Computed values

Task: estimate the r²SCAN+rVV10 result for interstitial As in MgZnSe2 (space group P-4m2) (an ordered alloy) (remark: the guest may have taken a host atom's site).
Answer: Q_Bader(As), q = +3 0.59 e and Q_Bader(As), q = +2 0.34 e